MgSnP2 [I-42d]
functional: Boltzmann equation in the hybrid HSE06
relative coherence contribution to the lattice thermal conductivity at 300 K (BTE, HSE06): 0.63 %
ratio of κ<sub>L</sub> along the most conductive direction to that along the least conductive at 300 K (Boltzmann transport, HSE06): 1.17
lattice contribution to the thermal conductivity at 300 K, minimized over direction (Boltzmann equation, HSE06 hybrid functional): 19.16 W m-1 K-1
HSE06 mean relative line width of the phonon modes at 300 K from the Peierls-Boltzmann equation: 0.72 %
HSE06-BTE ⟨κ<sub>l</sub>⟩ at 300 K: 20.25 W m-1 K-1
HSE06 mean lattice thermal conductivity κ<sub>lat</sub> at 300 K including boundary scattering in 20 nm grains: 3.16 W m-1 K-1

NiSiO3 [C2/c]
functional: Boltzmann equation in the hybrid HSE06
relative coherence contribution to the lattice thermal conductivity at 300 K (BTE, HSE06): 10.33 %
HSE06 mean relative line width of the phonon modes at 300 K from the Peierls-Boltzmann equation: 1.97 %

Y<sub>3</sub>O<sub>4</sub>Br [No. 63]
functional: Boltzmann equation in the hybrid HSE06
relative coherence contribution to the lattice thermal conductivity at 300 K (BTE, HSE06): 4.96 %
ratio of κ<sub>L</sub> along the most conductive direction to that along the least conductive at 300 K (Boltzmann transport, HSE06): 1.85
lattice contribution to the thermal conductivity at 300 K, minimized over direction (Boltzmann equation, HSE06 hybrid functional): 3.88 W m-1 K-1
HSE06 mean relative line width of the phonon modes at 300 K from the Peierls-Boltzmann equation: 1.61 %
HSE06 lattice thermal conductivity κ<sub>lat</sub> at 300 K, averaged over x, y and z: 5.74 W m-1 K-1

CuGa<sub>2</sub>AsTe<sub>2</sub> [No. 119]
functional: Boltzmann equation in the hybrid HSE06
relative coherence contribution to the lattice thermal conductivity at 300 K (BTE, HSE06): 0.54 %
ratio of κ<sub>L</sub> along the most conductive direction to that along the least conductive at 300 K (Boltzmann transport, HSE06): 1.83
κ<sub>L</sub> along the lowest-κ<sub>L</sub> direction (HSE06, 300 K): 7.55 W m-1 K-1
HSE06 mean relative line width of the phonon modes at 300 K from the Peierls-Boltzmann equation: 0.76 %
HSE06-BTE ⟨κ<sub>l</sub>⟩ at 300 K: 11.70 W m-1 K-1

Na2HfTe3 [C2/m]
functional: Boltzmann equation in the hybrid HSE06
relative coherence contribution to the lattice thermal conductivity at 300 K (BTE, HSE06): 22.88 %
ratio of κ<sub>L</sub> along the most conductive direction to that along the least conductive at 300 K (Boltzmann transport, HSE06): 1.66
lattice contribution to the thermal conductivity at 300 K, minimized over direction (Boltzmann equation, HSE06 hybrid functional): 0.49 W m-1 K-1
HSE06 mean relative line width of the phonon modes at 300 K from the Peierls-Boltzmann equation: 6.30 %
HSE06 lattice thermal conductivity κ<sub>lat</sub> at 300 K, averaged over x, y and z: 0.70 W m-1 K-1

Al5C3N [P63/mmc]
functional: Boltzmann equation in the hybrid HSE06
relative coherence contribution to the lattice thermal conductivity at 300 K (BTE, HSE06): 3.66 %
ratio of κ<sub>L</sub> along the most conductive direction to that along the least conductive at 300 K (Boltzmann transport, HSE06): 1.10
lattice contribution to the thermal conductivity at 300 K, minimized over direction (Boltzmann equation, HSE06 hybrid functional): 16.28 W m-1 K-1
HSE06 mean relative line width of the phonon modes at 300 K from the Peierls-Boltzmann equation: 2.26 %
HSE06 lattice thermal conductivity κ<sub>lat</sub> at 300 K, averaged over x, y and z: 17.4 W m-1 K-1

LaBO3 [Pnma]
functional: Boltzmann equation in the hybrid HSE06
relative coherence contribution to the lattice thermal conductivity at 300 K (BTE, HSE06): 10.71 %
ratio of κ<sub>L</sub> along the most conductive direction to that along the least conductive at 300 K (Boltzmann transport, HSE06): 1.02
lattice contribution to the thermal conductivity at 300 K, minimized over direction (Boltzmann equation, HSE06 hybrid functional): 3.13 W m-1 K-1
mean phonon Γ/ω (HSE06, 300 K): 3.1 %
HSE06 lattice thermal conductivity κ<sub>lat</sub> at 300 K, averaged over x, y and z: 3.16 W m-1 K-1

CuZn<sub>2</sub>V<sub>2</sub>O<sub>8</sub> (copper zinc vanadium oxide) [No. 2]
functional: Boltzmann equation in the hybrid HSE06
relative coherence contribution to the lattice thermal conductivity at 300 K (BTE, HSE06): 6.36 %
HSE06 mean relative line width of the phonon modes at 300 K from the Peierls-Boltzmann equation: 2.54 %